Simulation summary

Task: estimate the r²SCAN result for Li2Ca2Sn2Te5 (space group P-3m1).
Answer: shear modulus G 22 GPa and Young's modulus 56 GPa

Task: estimate the vdW-DF3-opt2 result for β-PbO (space group Pbcm).
Answer: energy per unit area required to peel a layer from the bulk 18.1 meV/Å^2, monolayer ionization potential 4.98 eV, total magnetic moment per area of an isolated single layer 0 μB per nm², computed difference between the minimum direct gap and the fundamental band gap of the freestanding monolayer 0.05 eV and computed band gap shift of the free-standing single layer relative to the bulk 0.62 eV

Q: What does DD-RSH-CAM with spin-orbit coupling give for Na2HgGeO4 (space group Pc)?
A: The computed DD-RSH-CAM minimum direct gap minus fundamental gap is 0.11 eV.

Task: estimate the band alignment in G0W0 (on r²SCAN's bands) result for the (010) surface of FrSiON (space group Cmce).
Answer: G0W0 ionization potential of the most stable surface 3.35 eV and G0W0 electron affinity -0.33 eV

Q: What does r²SCAN+rVV10 give for La4SbO4Cl2 (space group I4/mmm)?
A: The B0 is 74 GPa.

Q: What does r²SCAN+rVV10 give for the (332) surface of In4Al5Sb9 (space group I-4m2)?
A: The surface energy per unit area is 0.66 J/m^2.

Q: What does r²SCAN+U+rVV10 give for MnH4P2O6 (space group C2/c)?
A: The mass per unit volume is 2.65 g/cm³ and the formation energy ΔEcp relative to the most competing phases is 16 meV atom⁻¹.

Q: What does r²SCAN give for LiHg10Zn6RuO18 (space group P1)?
A: The B0 is 78 GPa.